With HSE06, we obtain for CaGeO3 (space group C2/c) a theoretical widest gap near the Fermi level of 4.954 eV and a theoretical gap between filled and empty levels of 4.954 eV.
With HLE17, we obtain for neutral interstitial O (O$_{i}$) in Al$_{3}$GaIn$_{2}$Sb$_{6}$ (space group Pm) (24 atoms per supercell) a theoretical widest gap near the Fermi level of 0.564 eV and a theoretical gap between filled and empty levels of 0.564 eV.
Calculations on a neutral Se vacancy in Cd3Se2Te (space group I-4m2) (30-atom cell) with HSE06 yield a theoretical widest gap near the Fermi level of 1.765 eV and a theoretical gap between filled and empty levels of 1.765 eV.
With r2SCAN, we obtain for Nb$_{2}$PbLi$_{5}$O$_{8}$ (space group P2) (dopants on nearby sites) (remark: doubtful: the moment doesn't fit the electron count, so bands are partly filled on this k-mesh) a theoretical widest gap near the Fermi level of 2.058 eV and a theoretical gap between filled and empty levels of 0.000 eV.